{"formula": "wurtzite ZnO with 16.7% Cd on the cation sublattice", "case": "unstressed, disorder represented by a single Zn₄₀Cd₈O₄₈ quasirandom cell", "xc": "PBEsol", "remark": "not checked against measurements; the gap is narrow, which makes responses unsure", "electromechanical coupling kt² [%]": 7.8}
{"formula": "wurtzite Al0.75Sc0.25N with B on 8.33% of the cation sites", "case": "(0001) film at -3% biaxial strain, one quasi-random Al32Sc12B4N48 cell", "xc": "r2SCAN", "remark": "the same calculation in r2SCAN+rVV10 missed its lab check", "electromechanical coupling kt² [%]": 5.9}
{"formula": "wurtzite GaN with 25% Mg and 8.33% W on the cation sublattice", "case": "unstressed, disorder represented by a single Ga₃₂Mg₁₂W₄N₄₈ quasirandom cell", "xc": "r²SCAN+rVV10", "remark": "not checked against measurements", "electromechanical coupling kt² [%]": 3.4}
{"formula": "wurtzite AlN with B on 4.17% of the cation sites", "case": "(0001) film at -2% biaxial strain, one quasi-random Al46B2N48 cell", "xc": "r²SCAN+rVV10", "remark": "this method missed its lab check", "electromechanical coupling kt² [%]": 3.2}
{"formula": "wurtzite AlN with O on 6.25% of the anion sites and compensating vacancies on 2.08% of the cation sites", "case": "(0001) film at +2% biaxial strain, Al47N45O3 cell", "xc": "PBEsol", "remark": "the same calculation in r2SCAN+rVV10 missed its lab check", "electromechanical coupling kt² [%]": 13.2}
{"formula": "hexagonal wurtzite Al₀.₇₅Sc₀.₂₅N with 8.33% anion-site As doping", "case": "unstressed, disorder represented by a single Al₃₆Sc₁₂N₄₄As₄ quasirandom cell", "xc": "HSE06", "remark": "the same calculation in r2SCAN+rVV10 missed its lab check", "electromechanical coupling kt² [%]": 13.8}
{"formula": "wurtzite AlN with 45.8% Sc on the cation sublattice", "case": "unstressed, disorder represented by a single Al₂₆Sc₂₂N₄₈ quasirandom cell", "xc": "PBEsol", "remark": "the same calculation in r2SCAN+rVV10 missed its lab check; functionals disagree widely", "electromechanical coupling kt² [%]": 47.9}
{"formula": "wurtzite AlN with Mg on 25% of the cation sites and Ta on 12.5% of the cation sites", "case": "(0001) film at -2% biaxial strain, one quasi-random Al30Mg12Ta6N48 cell", "xc": "r²SCAN+rVV10", "remark": "this method missed its lab check", "electromechanical coupling kt² [%]": 7.7}
{"formula": "Al₀.₇₅Sc₀.₂₅N (wurtzite), Zr content 6.25% of cation sites, compensating cation vacancies 2.08% of cation sites", "case": "(0001) film, εxx = εyy = 0%, single SQS cell (Al₃₂Sc₁₂Zr₃N₄₈)", "xc": "PBEsol", "remark": "the same calculation in r2SCAN+rVV10 missed its lab check", "electromechanical coupling kt² [%]": 23.3}
{"formula": "wurtzite GaN with 33.3% In on the cation sublattice", "case": "(0001) film, εxx = εyy = -3%, single SQS cell (Ga₃₂In₁₆N₄₈)", "xc": "LDA", "remark": "not checked against measurements", "electromechanical coupling kt² [%]": 1.0}
{"formula": "wurtzite GaN doped with Be on 18.8% of cation sites and charge-compensated by vacancies on 6.25% of the N sites", "case": "unstressed, disorder represented by a single Ga₃₉Be₉N₄₅ quasirandom cell", "xc": "HSE06", "remark": "not checked against measurements", "electromechanical coupling kt² [%]": 1.8}
{"formula": "wurtzite AlN with 8.33% Sr and 8.33% Zr on the cation sublattice", "case": "unstressed, disorder represented by a single Al₄₀Sr₄Zr₄N₄₈ quasirandom cell", "xc": "PBEsol", "remark": "the same calculation in r2SCAN+rVV10 missed its lab check", "electromechanical coupling kt² [%]": 7.7}